Calculated properties

Q: What does r2SCAN meta-GGA give for ScZrGa in I4mm?
A: The reflection dip wavelength λ_dip is 600 nm and the R at the reflectance dip is 53 %.

Task: estimate the r2SCAN meta-GGA result for Hf6Os7Al16 in Fm-3m.
Answer: reflection dip wavelength λ_dip 520 nm and R at the reflectance dip 47 %